Calculated properties

| Formula | Case | Method | Shortest centre–ligand Nb–Cl bond distance [Å] | Longest center-to-ligand Nb–Cl distance [Å] | Nb–N interatomic distance [Å] | Smallest ∠(Cl–Nb–Cl) [°] | ∠(Cl–Nb–Cl)_max [°] | Smallest Cl–Nb–N valence angle [°] |
|---|---|---|---|---|---|---|---|---|
| gaseous NbCl5(NHMe2)⁻ | doublet, anion of: pentachloro(dimethylamine)niobium | ωB97X-D3(BJ) | 2.341 | 2.427 | 2.371 | 88 | 174 | 78 |